First-principles data

| Formula | Space group | System | Theory | Remark | Result |
|---|---|---|---|---|---|
| alpha-Al2O3 | R-3c | S on O's site, charge +1, spin 1/2, about C2 symmetry, nucleus: O with 4 Al at 1.83 to 1.98 Å, 2.91 Å from the atom with the most spin, mean of 2 alike | DD-PBE0 on HSE06 geometries | this charge is never the stable one; the sign means little, as η is near 1 | eQV_zz/h at the ¹⁷O nucleus 2.43 MHz |
| m-hafnia | - | nearest-neighbor Lu(Hf)–Nb(Hf) pair, charge +1, spin 1/2, about C1 symmetry, nucleus: O with 3 Hf at 2.06 to 2.16 Å, 2.65 Å from the atom with the most spin | r2SCAN on HSE06 geometries | the sign means little, as η is near 1 | eQV_zz/h at the ¹⁷O nucleus 1.16 MHz |
| monoclinic zirconium dioxide | - | point defect Sc(Zr), charge 0, spin 1/2, about C1 symmetry, nucleus: O with 3 Zr at 2.05 to 2.21 Å, 2.7 Å from the atom with the most spin | r2SCAN on HSE06 geometries | a lower, rearranged state exists | eQV_zz/h at the ¹⁷O nucleus -1.60 MHz; atomic spin population (Voronoi partitioning) 0.075 electrons |